At the PBE+D3(BJ) level, a 2D sheet of tetragonal SnCuO₂ (space group P4mm) (N = 3 layers) (remark: doubtful) shows a mean spacing of the layers of 4.325 Å.
According to PBE+D3(BJ), monoclinic SnPtS₄ (space group P2/m) has a mean spacing of the layers of 5.300 Å.
At the PBE+D3(BJ) level, monoclinic WMoTe₄ (space group Pm) shows a mean spacing of the layers of 6.699 Å.
According to PBE+D3(BJ), BiSbTe3 (space group P21/m) has a mean spacing of the layers of 10.17 Å.
At the r²SCAN+rVV10 level, MoSeTe (space group Cm) shows a mean spacing of the layers of 6.896 Å.
According to PBE+D3(BJ), monoclinic Bi₄Sb₂Te₉ (space group C2/m) has a mean spacing of the layers of 10.05 Å.
According to PBE+D3(BJ), monoclinic BiSb₃Se₂Te₄ (space group Pm) has a mean spacing of the layers of 9.825 Å.
According to PBE+D3(BJ), monoclinic NiPS₃ (space group C2/m) (remark: not the ground state) has a mean spacing of the layers of 6.157 Å.
According to PBE+D3(BJ), monoclinic TaSnSe₄ (space group P2/m) has a mean spacing of the layers of 5.911 Å.
According to rVV10, monoclinic Pb₅SnO₆ (space group Pm) has a mean spacing of the layers of 5.000 Å.